At the r²SCAN on HSE06 geometries level, Sn incorporated on the Mg sublattice in MgO (No. 225) (charge +1, spin 1/2, about Oh symmetry, nucleus: Mg with 6 O at 2.09 to 2.11 Å, 5.96 Å from the atom with the most spin, mean of 12 alike) (remark: this charge is never the stable one) shows a magnesium-25 quadrupole coupling constant eQV_zz/h of 0.19 MHz and a spin-up minus spin-down electron count in the atom's Voronoi cell of 0.001 electrons.